Task: estimate the evGW0@r²SCAN result for H1 Ir1 S2 (space group Pmn2_1).
Answer: calculated Eg 1.67 eV